Na2PdC2 (P-3m1, trigonal) was studied in r2SCAN, where its conduction-band effective mass parallel to the ab plane equals 0.36 m0 and its effective electron mass in the c direction equals 0.16 m0. Li3WF7 (R3m) was studied in r2SCAN+U, where its conduction-band effective mass parallel to the ab plane equals 2.9 m0 and its effective electron mass in the c direction equals 1.9 m0. Ag2CuBrCl2 (Cmc2_1, orthorhombic) was studied in r2SCAN+rVV10, where its m_e* along b equals 0.42 m0, its electron effective mass along the a axis equals 0.44 m0 and its effective electron mass in the c direction equals 0.58 m0. Within r2SCAN+rVV10, Sr3ScBi3 (C2/m) is found to have an electron effective mass m_e* at 4° to [10−1] of 0.53 m0, an electron effective mass m_e* at 11° to [101] of 1.1 m0 and a m_e* along b of 3.6 m0. Within r2SCAN+rVV10, C16H15NO4S (P-1, triclinic) is found to have an electron effective mass m* along a direction tilted 13° from the reciprocal axis b* of 2.5 m0, a m_e* at 11° from c of 9.5 m0 and an electron eff. mass (4° off the (100) normal) of 15 m0. Within r2SCAN, KRaBiTeO6 (P4/nmm) is found to have a conduction-band effective mass parallel to the ab plane of 0.34 m0 and an effective electron mass in the c direction of 0.33 m0. Sr2ErPaS6 (P2_1/c, monoclinic) was studied in r2SCAN+rVV10, where its electron effective mass along the a axis equals 41 m0. Within r2SCAN+rVV10, Tl3ErBi2Se6 (C2/m, monoclinic) is found to have an electron effective mass m_e* at 13° to [10−1] of 0.18 m0, a m_e* along b of 0.33 m0 and an electron effective mass m_e* at 18° to [101] of 0.39 m0. VH2P3O10 (P2_1/c, monoclinic) was studied in r2SCAN+U, where its m_e* along b equals 19 m0. Within r2SCAN+rVV10, C5H5BrCuN3O2 (P2_1/c, monoclinic) is found to have a m_e* along b of 13 m0. C28H30N4NiO8 (P-1, triclinic) was studied in r2SCAN+rVV10, where its electron effective mass along the a axis equals 1.9 m0. Within r2SCAN, NaWSbO6 (Imma, orthorhombic) is found to have an effective electron mass in the c direction of 1.8 m0, a m_e* along b of 1.9 m0 and an electron effective mass along the a axis of 3.6 m0. Within r2SCAN+rVV10, YAlTe3 (Ama2) is found to have an electron effective mass along the a axis of 0.20 m0, an effective electron mass in the c direction of 0.96 m0 and a m_e* along b of 28 m0. Within r2SCAN, BaMg2N2 (P-3m1, trigonal) is found to have a conduction-band effective mass parallel to the ab plane of 0.42 m0 and an effective electron mass in the c direction of 1.6 m0. BaCa2F8 (C2/m, monoclinic) was studied in r2SCAN, where its effective electron mass at 5° to the ab-plane normal equals 17 m0. Rb3AgMn2Br8 (P-3m1, trigonal) was studied in r2SCAN+U+rVV10, where its conduction-band effective mass parallel to the ab plane equals 0.45 m0 and its effective electron mass in the c direction equals 0.56 m0. Cs3VBr6 (R-3c, rhombohedral) was studied in r2SCAN+U+rVV10, where its effective electron mass in the c direction equals 15 m0. Within r2SCAN+U, indium manganite (P6_3/mmc, hexagonal) is found to have a conduction-band effective mass parallel to the ab plane of 0.98 m0 and an effective electron mass in the c direction of 0.53 m0. MnNpBr5 (C2/c, monoclinic) was studied in r2SCAN+U+rVV10, where its conduction-band effective mass along the [101] axis equals 25 m0. C6H10N4 (P21/c) was studied in r2SCAN+rVV10, where its electron effective mass m_e* at 4° to [10−1] equals 0.98 m0, its electron effective mass m_e* at 17° to [101] equals 2.0 m0 and its m_e* along b equals 43 m0. C6H11N3O3 (P2_1, monoclinic) was studied in r2SCAN+rVV10, where its m_e* along b equals 2.4 m0, its effective electron mass at 12° to the ab-plane normal equals 3.0 m0 and its effective electron mass at 12° to the a direction equals 4.9 m0. Within r2SCAN, Ca3Si2O6(OH)2·2H2O (Cc) is found to have an effective electron mass at 11° to the ab-plane normal of 0.47 m0 and an effective electron mass m*_e (⊥ to that direction) of 0.49 m0. Within r2SCAN, Sr2LaOsO6 (P2_1/c, monoclinic) is found to have a m_e* along b of 0.69 m0 and an electron effective mass along the a axis of 0.91 m0. CsSeS (P-1, triclinic) was studied in r2SCAN+rVV10, where its effective electron mass at 7° to the a direction equals 0.46 m0, its electron effective mass m* along a direction tilted 15° from the reciprocal axis b* equals 2.7 m0 and its effective mass of electrons along the ab-plane normal equals 33 m0. Rb2TlZrOF5 (I4mm) was studied in r2SCAN, where its conduction-band effective mass parallel to the ab plane equals 1.4 m0 and its effective electron mass in the c direction equals 3.7 m0. Tl2AgF8 (C2/m, monoclinic) was studied in r2SCAN, where its electron eff. mass (8° off the (100) normal) equals 1.6 m0, its m_e* along b equals 2.8 m0 and its m_e* at 8° from c equals 3.2 m0. MgMnGa2O6 (R3, rhombohedral) was studied in r2SCAN+U, where its conduction-band effective mass parallel to the ab plane equals 4.2 m0 and its effective electron mass in the c direction equals 3.1 m0. KScMo2O8 (P-3m1) was studied in r2SCAN, where its conduction-band effective mass parallel to the ab plane equals 1.0 m0 and its effective electron mass in the c direction equals 5.7 m0. Within r2SCAN, KNbB2O6 (Pmn2_1, orthorhombic) is found to have a m_e* along b of 0.89 m0, an effective electron mass in the c direction of 2.0 m0 and an electron effective mass along the a axis of 3.2 m0. NaLiTeS3 (P2_1/m, monoclinic) was studied in r2SCAN, where its m_e* along b equals 0.15 m0, its m_e* at 5° from c equals 0.74 m0 and its electron eff. mass (5° off the (100) normal) equals 1.1 m0. Within r2SCAN, Na2VO2(PO4) (P21/c) is found to have a m_e* along b of 19 m0 and a m_e* at 6° from c of 40 m0. BaCu2HfS4 (I222) was studied in r2SCAN, where its electron effective mass along the a axis equals 0.56 m0, its effective electron mass in the c direction equals 0.92 m0 and its m_e* along b equals 1.9 m0.